{"formula": "BaMnGe", "sg": "P4/nmm", "xc": "vdW-DF-cx", "net magnetization [μB per atom]": 0.00}
{"formula": "Nb2CoNiSi2", "sg": "R-3m, no. 166", "xc": "SevenNet-l3i5 (machine-learned potential)", "G_VRH [GPa]": 44.11, "VRH Young's modulus [GPa]": 122.0, "second-order elastic constant C11 [GPa]": 229.4, "second-order elastic constant C12 [GPa]": 158.3, "second-order elastic constant C13 [GPa]": 144.7, "second-order elastic constant C33 [GPa]": 210.9}
{"formula": "Si2CGe", "sg": "P3m1, no. 156", "xc": "GFN1-xTB (tight binding)", "V/N [Å³ per atom]": 16.5}
{"formula": "TiNb4CN4", "sg": "C2/m, no. 12", "case": "uniaxially strained by +3% along [100]", "xc": "DFT-PBEsol", "V/N [Å³ per atom]": 10.5}
{"formula": "ZrTi3O8", "sg": "Immm, no. 71", "case": "under biaxial strain of +2% in the (001) plane", "xc": "GFN1-xTB (tight binding)", "hole effective mass mh* harmonically averaged over directions [m_0]": 0.880, "energy relative to the unstrained structure [meV/atom]": 8.779, "average in-plane stress (tensile positive) [GPa]": 6.870}
{"formula": "manganese monoselenide", "sg": "F-43m, no. 216", "case": "AFM stacking of FM (001) layers", "xc": "AM05", "maximum site-projected spin moment [μ_B]": 3.955}
{"formula": "TiSn3Se8", "sg": "C2/m, no. 12", "case": "under biaxial strain of -1% in the (100) plane", "xc": "PBE+D3(BJ)", "remark": "doubtful", "density of states within about 0.4 eV of the Fermi energy [states/eV per atom]": 0.263}
{"formula": "c-boron monophosphide", "case": "+2.4% biaxial strain parallel to (110), zero out-of-plane strain", "xc": "DFT (LDA)", "calculated band gap Eg [eV]": 1.02, "measured": "unstrained BP (zincblende, F-43m): band gap 2.1 eV (300 K)"}